Calculated properties

According to optPBE-vdW, trigonal ScGe2BiTe5 (#156) has a formation energy of -0.44 eV/atom.
According to DFT-LDA, MgGa2SnO6 (R3) (remark: doubtful: it includes the strain energy of another functional's geometry) has a formation energy of -2.30 eV/atom.
According to PET-OMat-S (machine-learned potential), trigonal Ti3MoS4Se4 (#156) (remark: doubtful: it includes the strain energy of another functional's geometry) has a formation energy of -0.99 eV/atom.
At the r2SCAN meta-GGA level, tetragonal Ni2Pd9Te (#123) (remark: doubtful: it includes the strain energy of another functional's geometry) shows a formation energy of -0.03 eV/atom.
According to r2SCAN meta-GGA, hexagonal BiAuO2 (#194) (remark: doubtful) has a formation energy of -0.76 eV/atom.
According to GGA-PBEsol, tetragonal Zn3NiTi8 (#123) has a formation energy of -0.21 eV/atom.
According to RPA@r2SCAN, tetragonal NiCoPd2Ge2 (#115) has a formation energy of -0.37 eV/atom.
At the optB86b-vdW level, orthorhombic CuPTe3 (#36) (remark: doubtful: it includes the strain energy of another functional's geometry) shows a formation energy of 0.14 eV/atom.
According to GGA-PBEsol, triclinic Sn4Zn4PNAs6 (#1) has a formation energy of -0.09 eV/atom.
According to HSE06 hybrid DFT, triclinic Al5Ir2NiCo2 (#1) (P1 ordering) (remark: doubtful: it includes the strain energy of another functional's geometry) has a formation energy of -0.77 eV/atom.
In the lab, MoC (phase not stated) shows a formation enthalpy of -2 kcal/mol (298 K). At the MACE-MPA-0 (machine-learned potential) level, cubic MoC (#216) shows a formation energy of 0.40 eV/atom.
According to GGA-PBEsol, SrTlB2O6 (R-3) has a formation energy of -2.02 eV/atom.
At the DFT-LDA level, tetragonal SnMgLi2Te4 (#82) shows a formation energy of -0.61 eV/atom.
According to MACE-MPA-0 (machine-learned potential), Zr2SeS (P-3m1) has a formation energy of -1.42 eV/atom.
At the r2SCAN meta-GGA level, Au2Ag2Ga (P4/mbm) shows a formation energy of -0.03 eV/atom.
According to GGA-PBEsol, Pb4Sn3Se7 (R3m) has a formation energy of -0.50 eV/atom.
According to r2SCAN meta-GGA, orthorhombic Ge3O4 (#55) has a formation energy of -1.43 eV/atom.
According to GGA-PBEsol, Ba2Ca2Hg4BiSb3 (Cm) has a formation energy of -0.66 eV/atom.
At the PET-OMAD-S (machine-learned potential) level, monoclinic Al3Ga2Sb5 (#8) shows a formation energy of -0.12 eV/atom.
At the SCAN level, trigonal CdInCsCl6 (#149) (remark: doubtful: it includes the strain energy of another functional's geometry) shows a formation energy of -1.62 eV/atom.
At the r2SCAN meta-GGA level, trigonal SnSi4C (#156) (remark: doubtful: it includes the strain energy of another functional's geometry) shows a formation energy of 0.31 eV/atom.
At the GGA-PBEsol level, monoclinic Al5Ni2Ti (#10) shows a formation energy of -0.26 eV/atom.
At the PET-OMAD-S (machine-learned potential) level, tetragonal AuHf3 (#123) shows a formation energy of -0.29 eV/atom.
At the HSE06 hybrid DFT level, trigonal Sn2SrTe3 (#164) shows a formation energy of -0.79 eV/atom.